DFT results

1. amorphous HfO2 with no terminating surface groups, reaction [C6H6N]* + Ru(tmm)(CO)3 → [C6H6N]Ru(tmm)(CO)2* + CO (Ru(tmm)(CO)3 = tricarbonyl(trimethylenemethane)ruthenium) at a full inhibitor layer of aniline (bound by aniline → C6H6N* + H*; 1.7 per nm²), 1.19 nm² supercell, gas pressure 10 Pa: transition-state theory on optB88-vdW//r²SCAN+rVV10 (remark: not checked against measurements; an unconfirmed saddle; one patch of a glass that a learned potential made; with estimated vibrations) log10 of the rate constant of the reaction from the adsorbed state in s⁻¹ (250 °C) -7.8